Computed values

ordered Ta0.5Nb0.5P (Cm), at 12 gigapascals; PET-MAD-S 1.6 (machine-learned potential); V/N: 14.9 Å^3/atom
ZnIn2S4, isolated sheet, biaxial in-plane strain ε = +2.4%; GGA-PBE (remark: without LO-TO splitting); highest-frequency Γ mode without LO–TO splitting: 354 1/cm
ZnSnAsSb (R3m); GGA-PBE (remark: doubtful); mean density of states in a window of roughly ±0.2 eV centred on EF: 0.048 states/eV per atom
bcc Ag; GGA-PBE; mean carrier speed at the Fermi energy: 13.63 10⁵ m/s; elastic stiffness coefficient c11: 83.42 GPa; elastic stiffness coefficient c12: 92.15 GPa; elastic stiffness coefficient c44: 53.32 GPa
Zr2TiSiO8 (I-4m2); GGA-PBE; bulk modulus B0: 195 GPa
SrTiO3 (R3m), biaxially strained by +2.25% in the (11-20) plane; rigid-ion Morse (force field) (remark: doubtful); strain energy Es: 12.83 meV atom⁻¹; average in-plane stress (σxx + σyy)/2 (tensile > 0): 7.304 GPa
AgInOSe (P3m1); PBE+D3(BJ) (remark: doubtful: it includes the strain energy of another functional's geometry); heat of formation: -0.44 eV atom⁻¹
NbPS (Immm), ε_[100] = +1.5%, uniaxial; GGA-PBEsol; mean density of states in a window of roughly ±0.2 eV centred on EF: 0.580 states/eV per atom; strain energy Es: 1.476 meV atom⁻¹; axial stress under uniaxial loading (tensile positive): 2.178 GPa
rock-salt ZnO (Fm-3m), -3% biaxial strain parallel to (110), zero out-of-plane strain; GGA-PBE; strain energy Es: 24.21 meV atom⁻¹; average in-plane stress (σxx + σyy)/2 (tensile > 0): -13.19 GPa
MoSTe (R3m), +2% strain along [1-100], no Poisson relaxation; rVV10; calculated energy gap: 0.43 eV
ordered GaP0.5As0.5 (P3m1), [11-20], [1-100] shear strain component = +3%; GGA-PBEsol (remark: without LO-TO splitting); highest-frequency Γ mode without LO–TO splitting: 350 1/cm
β-cristobalite SiO2 (Fd-3m), +2.4% strain along [001], no Poisson relaxation; PBE+D3(BJ); strain energy Es: 5.466 meV atom⁻¹; axial stress under uniaxial loading (tensile positive): 4.053 GPa
Ni, biaxially strained by +1.5% in the (001) plane; r²SCAN; total magnetic moment per atom: 0.72 μB/atom; vs experimental value: unstrained Ni (fcc, Fm-3m): saturation moment per atom 0.604 μB
ordered VS0.75Se0.75Te0.5 (Pm); PBE+D3(BJ); ⟨dNN⟩ (V site, 6-fold coordination): 2.482 Å
Ag3CuIn8 (C222), biaxially strained by -1.5% in the (001) plane; GGA-PBE; calculated energy gap: 0.00 eV
Na2H2SbCl (Pm), at 4 GPa; GW (G0W0 from PBE); calculated minimum direct band gap: 1.906 eV